Formula  System  Functional  Remark  Result
(101) surface of α-cristobalite SiO2 with 4.9 Q³ silanols per nm²  reaction O-H* + NbF5 → O-NbF4* + HF (first ligand exchange), 1.63 nm² cell  transition-state theory on HSE06-D3(BJ)//r²SCAN+rVV10 with a ωB97M-V cluster correction  r2SCAN+rVV10 missed its lab check on barriers; the products lie above the transition state  log10 of the rate of crossing the barrier in s⁻¹ (from the gas at 1 Torr, per free site, 400 °C) 4.1; log10 of the rate constant of crossing the barrier in s⁻¹ (from the adsorbed state, 100 °C) 3.0; log10 of the rate constant of crossing the barrier in s⁻¹ (from the adsorbed state, 200 °C) 4.8; log10 of the rate constant of crossing the barrier in s⁻¹ (from the adsorbed state, 300 °C) 6.1; log10 of the rate constant of crossing the barrier in s⁻¹ (from the adsorbed state, 400 °C) 6.9
Si(111), with one H on each top Si atom  etch step (*Si)GeHCl2 + HF(g) → *SiH + GeHCl2F(g) (HF breaking the last Ge-Si back bond), 1.15 nm² cell  transition-state theory on HSE06-D3(BJ)//r²SCAN+rVV10  r2SCAN+rVV10 missed its lab check on barriers  log10 of the rate of crossing the barrier in s⁻¹ (from the gas at 1 Torr, per free site, 25 °C) -29.2; log10 of the rate of crossing the barrier in s⁻¹ (from the gas at 1 Torr, per free site, 250 °C) -15.5; log10 of the rate of crossing the barrier in s⁻¹ (from the gas at 1 Torr, per free site, 600 °C) -8.1; log10 of the rate constant of crossing the barrier in s⁻¹ (from the adsorbed state, 25 °C) -23.8; log10 of the rate constant of crossing the barrier in s⁻¹ (from the adsorbed state, 250 °C) -8.6